Computed values

With LDA, we obtain for the (100) surface of Fe5Pd7 (C2/m) (13.2 Å film) (remark: doubtful: it includes the strain energy of another functional's geometry) a surface energy γ of 2.66 J m-2.
Calculations on the Sn$_{2}$BaTe$_{3}$(110) surface (Pmc2$_{1}$, no. 26) (4.1 Å film) with PET-MAD-S 1.6 (machine-learned potential) yield a surface energy γ of 0.24 J m-2.
Calculations on the (100) surface of ThOsSi3 (I4mm) (6.3 Å film) with GGA-PBEsol yield a surface energy γ of 1.73 J m-2.
With r²SCAN, we obtain for the ZnAg$_{4}$Sc$_{5}$(110) surface (P4/mmm, no. 123) (4.8 Å film) a surface energy γ of 1.29 J m-2.
Calculations on the (100) surface of Fe4CoPdNi2 (I4mm) (3.6 Å film) with r²SCAN yield a surface energy γ of 2.25 J m-2.
With HSE, we obtain for the Cu$_{3}$Au(110) surface (Pmmm, no. 47) (6.4 Å film) (remark: doubtful: it includes the strain energy of another functional's geometry) a surface energy γ of 1.13 J m-2.
Calculations on the (110) surface of Sc4AgZn (P4/mmm) (4.6 Å film) with mBEEF (remark: doubtful: it includes the strain energy of another functional's geometry) yield a surface energy γ of 1.07 J m-2.
Calculations on the Hf$_{3}$P(010) surface (Cmcm, no. 63) (5.1 Å film) with GGA-PBEsol yield a surface energy γ of 2.05 J m-2.